compound	symmetry	method	result
triclinic C<sub>8</sub>H<sub>12</sub>CuN<sub>18</sub>O<sub>6</sub>	P-1	HSE06	maximum absolute local magnetic moment on Cu (atomic-sphere integration) 0.75 μB
orthorhombic TlCdVF<sub>6</sub>	Imma	HSE06	maximum absolute local magnetic moment on V (atomic-sphere integration) 1.52 μB
trigonal PbCoOsO<sub>6</sub>	P312	HSE06	maximum absolute local magnetic moment on Os (atomic-sphere integration) 0.47 μB
RbNa2CrF8	P-1	HSE06	maximum absolute local magnetic moment on Cr (atomic-sphere integration) 1.63 μB; maximum absolute local magnetic moment on F (atomic-sphere integration) 0.48 μB
monoclinic Sr<sub>8</sub>Fe<sub>2</sub>Ru<sub>2</sub>O<sub>13</sub>	C2/m	HSE06	maximum absolute local magnetic moment on Fe (atomic-sphere integration) 3.75 μB; maximum absolute local magnetic moment on Ru (atomic-sphere integration) 1.06 μB; maximum absolute local magnetic moment on O (atomic-sphere integration) 0.11 μB
tetragonal RuTaO<sub>4</sub>	I4<sub>1</sub>md	HSE06	maximum absolute local magnetic moment on Ru (atomic-sphere integration) 0.62 μB
monoclinic RbUCl<sub>5</sub>	C2/c	HSE06	maximum absolute local magnetic moment on U (atomic-sphere integration) 1.86 μB
Mg2Mn3O8	P63mc	HSE06	maximum absolute local magnetic moment on Mn (atomic-sphere integration) 2.62 μB